Simulation summary

The reaction MoO2Cl2 → MoO2Cl* + Cl* at a full inhibitor layer of acetic acid (bound by AcOH → C2H3O2* + ½ H2; 7.6 per nm²), less one molecule per cell, on clean ruthenium (0001) surface (at a gas pressure of 10 Pa, in a 1.57 nm² simulation cell) was studied in transition-state theory on rev-vdW-DF2//r²SCAN+rVV10 (remark: not checked against measurements; from a constrained structure, not a true saddle; the adsorbed precursor is ionized, so this holds only at about one per cell; the product can fall back, so it assumes a further step that takes 1 s; the top may be a constrained point on the way into the layer; with estimated vibrations), where its log10 of the net rate per site in s⁻¹, ignoring competing reactions (250 °C) equals -11.1, its log10 of the net rate per site in s⁻¹, ignoring competing reactions (400 °C) equals -11.7 and its log10 of the net rate per site in s⁻¹, ignoring competing reactions (550 °C) equals -12.0.
a rutile cell of 8 TiO2 formula units with 1 Ti replaced with Be and 1 O atom removed (most stable of the configurations tested, unstressed, P1 space group) was studied in DFT-PBEsol (remark: not checked against measurements), where its lowest zone-center optical phonon (23-atom cell, no LO-TO splitting) equals 99 cm-1 and its highest zone-center optical phonon (23-atom cell, no LO-TO splitting) equals 942 cm-1.
the gas-phase dissociative ionization e⁻ + GaMe2(dmp) → GaMe2⁺ + dmp + 2 e⁻ (dmp: 3-dimethylaminopropyl) was studied in ωB97M-V//ωB97X-D3(BJ) (remark: not checked against measurements), where its thermochemical threshold energy at 0 K equals 9.72 eV.
the reaction MoHCp(CO)* → MoCp(CO)* + H* on Mo(110) was studied in harmonic transition-state theory on optB88-vdW//rev-vdW-DF2 (remark: the same calculation in rev-vdW-DF2 missed its lab check on barriers; close to its periodic image, so may depend on the cell's size), where its log10 of the backward rate constant in s⁻¹ (300 °C, per site at unit coverages) equals 11.9.
Within r²SCAN+rVV10 with PBEsol's Born charges and ε∞, Be-alloyed rock-salt MgO containing 4 Be in place of Mg per 16 formula units (one quasi-random cell, (111) film at +2% biaxial strain, space group P1, pseudocubic axes a ≤ b ≤ c, single domain at 0 K and fixed strain) (remark: not checked against measurements; for one orientation of the dopants; r2SCAN+rVV10 misses the rise in permittivity seen in real (Be,Mg)O films) is found to have a permittivity between fields of ±1 MV/cm (normal to the film) of 9.63, a polarization induced by 1 MV/cm (normal to the film) of 0.76 μC/cm² and an energy density stored at 1 MV/cm (normal to the film) of 0.38 J/cm³.
an interstitial O2 molecule in amorphous In-Ga-Zn oxide (In:Ga:Zn = 2:3:1) (at a site beside a void where it rests at charge 0 as a triplet O2 molecule, with O bonded to In at 2.56 Å, and O bonded to no metal, Fermi level at the conduction band minimum, against O2 gas) was studied in HISS (remark: a learned potential made the glass; not checked against measurements, and a related check on crystals missed; without dispersion; one site in one model), where its formation energy (charge 0) equals 1.19 eV, its formation energy (charge -1) equals 0.19 eV and its formation energy (charge -2) equals -0.89 eV.
Within rev-vdW-DF2//r²SCAN+rVV10, the reaction OH(surface) + 1/2 F2(g) → F(surface) + 1/2 O2(g) + 1/2 H2(g) on hydroxylated bixbyite In2O3(111), with 3.4 bridging OH per nm², after replacing 2.3 OH per nm² by F (1.78 nm² cell) (remark: not checked against measurements) is found to have a mean reaction energy (from zero up to this coverage) of -0.62 eV.
Within PBEsol ΔSCF on r²SCAN+rVV10 geometries, an S atom (bonded to H and C, and to Al of the surface) of intact adsorbed MeSH on amorphous Al2O3 with 7.2 OH per nm² (coverage 0.90 per nm²) (remark: its lab check passed, but had no case like this; one small patch, and a learned potential made the glass; the surface is metastable, as it has a lower form) is found to have a core-level S 2p3/2 binding energy (from the vacuum level of the adsorbate-free surface, calibrated to one measured line) of 169.57 eV.
A gallium atom occupying a silicon lattice site in cobalt monosilicide in P213 was studied in DFT-r2SCAN (remark: not checked against measurements), where its formation energy relative to that of Ga's most stable site (extreme Co-rich limit, where a native defect costs no energy) equals 0.00 eV, its formation energy relative to that of Ga's most stable site (extreme Si-rich limit, where a native defect costs no energy) equals 0.00 eV and its formation energy relative to that of Ga's most stable site (chemical potentials midway between their two extremes) equals 0.00 eV.
tetragonal Fe-doped PbTiO3 with the Fe_Ti–V_O pair sitting at its 180° (100) domain wall (SrTiO3 epitaxial constraint on a and b, wall area per complex 65 Å², charge state +1, constituents at (0.5, 0.5, 0.5) and (0.5, 0.5, 0) in the nonpolar reference structure, wall forced to stay flat as it advances) was studied in HSE06 on r²SCAN+rVV10 geometries (remark: not checked against measurements; the defect partly reverses its neighbours; uncorrected for its images' field, which can attract the wall; may not be converged with the cell's length), where its barrier for the wall to step through the defect (easier direction) equals 0.261 eV, its barrier for the wall to step through the defect (harder direction) equals 0.262 eV, its highest overall climb for the wall to pass the defect (easier direction) equals 0.631 eV and its highest overall climb for the wall to pass the defect (harder direction) equals 0.729 eV.
dissociation of adsorbed CH3CHCH into adsorbed CH2CHCH and an adsorbed H atom on Si-terminated PtSi(011) (axes b < a < c) was studied in RPBE//rev-vdW-DF2, where its activation barrier from the adsorbed reactant equals 1.03 eV.
Within transition-state theory on r²SCAN+rVV10, the reaction Ru(EtCp)2 → C14H17Ru* + H* (by C-H scission, on the surface's metal atoms; Ru(EtCp)2 = bis(ethylcyclopentadienyl)ruthenium) at a full inhibitor layer of hexamethyldisilazane (bound by SiMe3(NHSiMe3) → Si2C6H18N* + ½ H2; 1.7 per nm²), less one molecule per cell, on clean (100) surface of TiN (at a gas pressure of 10 Pa, in a 1.78 nm² simulation cell) (remark: not checked against measurements; from a constrained structure, not a true saddle; with estimated vibrations) is found to have a Arrhenius activation energy of the reaction from the adsorbed state (250 °C) of 0.91 eV, a log10 of the prefactor of the reaction from the adsorbed state in s⁻¹ (250 °C) of 13.5, a log10 of the rate constant of the reaction from the adsorbed state in s⁻¹ (250 °C) of 4.7 and a log10 of the reaction probability per collision (250 °C) of -1.9.
A Zn atom (neighbours O at 1.81, 1.86 and 2.03 Å; nearest metal Zn at 2.76 Å; 4.17 Å from the defect) at an O vacancy (charge +1; the missing O was bonded to 4 Zn; nearest metals Zn at 1.8 Å, Zn at 1.9 Å, Zn at 2.0 Å, Zn at 2.4 Å and Zn at 3.1 Å) in amorphous Ga-Zn oxide (Ga:Zn = 1:5) was studied in HSE06 on r²SCAN geometries (remark: not checked against measurements; a learned potential made the glass; the isotropic part lacks core polarization; this form is never the stable one in HSE06), where its isotropic ⁶⁷Zn hyperfine coupling equals 19.8 MHz, its principal ⁶⁷Zn hyperfine value (smallest in size) equals 19.4 MHz, its principal ⁶⁷Zn hyperfine value (middle in size) equals 19.5 MHz and its principal ⁶⁷Zn hyperfine value (largest in size) equals 20.6 MHz.
The reaction N-H* + Hf(NMe2)4 → N-Hf(NMe2)3* + HNMe2 (Hf(NMe2)4 = tetrakis(dimethylamido)hafnium) at a full inhibitor layer of 2,2,6,6-tetramethyl-3,5-heptanedione (enol) (bound by Hthd + NH2* → C11H19O2* + NH3; 1.7 per nm²) on amorphous Si3N4 film surface with NH2 and NH site densities of 4.3 and 4.3 nm⁻², respectively (cell footprint 1.16 nm²) was studied in optB88-vdW//r²SCAN+rVV10 (remark: not checked against measurements; from a constrained structure, not a true saddle; its edge-sharing tetrahedra may be unusually reactive; one patch of a glass that a learned potential made; the slab has a lower form), where its transition-state energy (relative to the separated reactants) equals 5.46 eV, its activation barrier (from the adsorbed state) equals 6.39 eV and its shift of the transition-state energy by the inhibitor (inhibited less uninhibited surface, each at its best site) equals 6.40 eV.
the Σ33 (441)[1-10] symmetric tilt grain boundary in fcc Cu was studied in RPBE (remark: the same calculation in r2SCAN missed its lab check; a lower structure may exist; may depend on the cell's size), where its grain boundary energy equals 0.691 J/m².
a near-interface O vacancy with added NH, for a-HfO2 on a-In2O3 (in the amorphous HfO2, 0.0 Å away from interface 1) was studied in DFT-HSE06 (remark: one site in one model), where its net spin moment (charge state +1) equals 1 μB and its largest Hirshfeld spin of one atom, on N (charge state +1) equals 0.58 μB.